Compound; Symmetry; Case; measured; Method; Remark; Result
SrCuAl2Si; C2, #5; -; -; r2SCAN+D3(BJ)-ATM; -; calculated VBM–CBM gap 0.0 eV
MnPd2Cu; Fm-3m; -; -; HSE06; -; calculated VBM–CBM gap 0.0 eV
Ga3AlBi3As; Pm, #6; -; -; r2SCAN; -; volume per atom 30 Å³/atom
CrAl3; I4/mmm; -; -; LDA; -; "near-Fermi-level density of states (DOS, window half-width ≈ 0.4 eV) 0.480 states/eV per atom; largest on-site spin moment 1.412 μ_B"
MgHf2C; R-3m, #166; -; -; r2SCAN+SOC; -; volume per atom 18 Å³/atom
Ca2Zn2SeS3; C2; -; -; BEEF-vdW; -; calculated minimum vertical band gap 2.407 eV
SrZnSi2N4; I-4, #82; -; -; HSE06; -; calculated minimum vertical band gap 3.268 eV
cubic strontium fluoride; Fm-3m, #225; started as Pnma; cohesive energy 367.1 kcal/mol; AFQMC; doubtful: a label or description may not fit the structure that was computed; cohesive energy 5.369 eV/atom